Computed values

Sr₄Al₅Zn intermetallic (space group Amm2, #38) by SevenNet-0 (machine-learned potential) (remark: doubtful: it relaxed to a cell whose proportions differ from the given one's by over 8%) → bulk modulus 32 GPa
InBi intermetallic (space group P4/mmm, #123), at p = 2 GPa by BLYP → calculated electronic band gap 0.00 eV
Ca₂Ge₃O₈ (space group C2/m, #12) by HSE06 → calculated Eg^dir 5.407 eV
sodium lithium actinium phosphide NaLi₂AcP₂ (space group P3̄m1, #164), uniaxial strain ε = +1.6% along [0001] by HSE06 → mean atomic volume 20.3 A^3/atom
lanthanum copper sulfide LaCuS₂ (space group P6₃/mmc, #194) by PBEsol → median photon energy hν for optical transitions 5.260 eV
titanium chromium niobium oxide TiCr₂NbO₈ (space group C222, #21), using the TiV₂NbO₈ cell parameters by SOGGA → magnetic moment 0.42 μB/atom
yttrium chromium aluminum oxide YCr₂AlO₆ (space group R3, #146) by r2SCAN+rVV10 (remark: doubtful) → reciprocal of the direction-averaged inverse hole effective mass 5.442 m_0
Ru5Ir2Ni (space group R-3m), on the lattice of Ru5Co2Ni by PBEsol+DMFT → long-time d-shell moment in the paramagnet (maximum over sites) 0.264 μB, largest instantaneous d-shell magnetic moment 1.579 μB, quasiparticle mass enhancement 1.266